DFT-LDA predicts that Mo2GeSi3 (P4mm) has a volume of 13.5 Å³ per atom.
DFT (PBEsol) predicts that InAgMg₂S₄ (I4̄2m) has an elastic Debye temperature of 254.4 K.